orthorhombic Ti₃MoSi₂ (Fmm2), +2% uniaxial strain along [010] | HSE06 | electronic DOS in a window of about ±0.2 eV centered on the Fermi energy 0.583 states/eV per atom | strain energy 5.290 meV atom⁻¹ | tension-positive uniaxial stress 5.675 GPa
monoclinic YScC (P2/m), +1.6% uniaxial strain along [010] | AM05 | electronic DOS in a window of about ±0.2 eV centered on the Fermi energy 0.928 states/eV per atom | strain energy 2.229 meV atom⁻¹ | tension-positive uniaxial stress 2.178 GPa
GaB2NSb2 (P3m1) | TASK | electronic DOS in a window of about ±0.2 eV centered on the Fermi energy 0.071 states/eV per atom
rhombohedral TiAlH₆ (R3̄) | PBEsol | electronic DOS in a window of about ±0.2 eV centered on the Fermi energy 0.298 states/eV per atom
WZr2TiN2 (Amm2) | PBEsol | electronic DOS in a window of about ±0.2 eV centered on the Fermi energy 0.573 states/eV per atom | free-carrier plasma energy averaged over all directions 3.445 eV | ρ × λ (directional average) 14.35 10⁻¹⁶ Ω m²
L12 TiPt3 (Pm-3m) | MS-PBEl (remark: doubtful) | electronic DOS in a window of about ±0.2 eV centered on the Fermi energy 0.349 states/eV per atom
NbRu3 (Pmm2) | MS0 | electronic DOS in a window of about ±0.2 eV centered on the Fermi energy 0.972 states/eV per atom | average vF 3.845 10⁵ m/s
tetragonal Ti₅MoCo₄ (P4/mmm), +0.75% biaxial strain in the (110) plane | r2SCAN+rVV10 | electronic DOS in a window of about ±0.2 eV centered on the Fermi energy 0.990 states/eV per atom | strain energy 1.261 meV atom⁻¹ | average in-plane stress (tensile positive) 1.935 GPa